When a thin film exposing the (10-10) face of BaMg2 (ca. 11 Å thick, outermost magnesium exchanged for indium) is calculated with r2SCAN, the electron work function is 2.41 eV.
When the (110) surface of alpha-MoSi2 in I4/mmm (6.8 Å film) is calculated with LDA, the electron work function is 4.68 eV. Experiment gives MoSi2 (I4/mmm) a work function of 4.73 eV.
We ran PBE on a (1 1 0)-oriented TiNbRu2 surface in P4/mmm (4.3 Å thin film) and found that its electron work function is 3.97 eV.
We ran r2SCAN on the (10-10) surface of Cr2GaC MAX phase in P63/mmc (12.3 Å film) (remark: doubtful) and found that its electron work function is 4.22 eV.
When a (0 1 0)-oriented NiCu5 surface in C2/m (11.3 Å thin film) is calculated with PBEsol, the electron work function is 4.61 eV.
We ran RPBE on a thin film exposing the (110) face of FeAl (thickness ≈ 8 Å) and found that its electron work function is 4.29 eV.
We ran r2SCAN on a (0 0 1)-oriented AuBe surface in P2_13 (11.6 Å thin film) and found that its electron work function is 4.75 eV.
When the (010) surface of RbCuBr3 in Pbcn (12.2 Å film) is calculated with PBEsol (remark: not the ground state), the electron work function is 4.92 eV.